Computed values

With ωB97X-D3(BJ), we obtain for gaseous SnMe3(dmae) (name: (2-dimethylaminoethoxo)trimethyltin) a largest carbon–tin–nitrogen bond angle of 166 deg, a smallest C–Sn–O bond angle of 97 deg, a largest carbon–tin–oxygen bond angle of 112 deg and a N–Sn–O angle of 69 deg.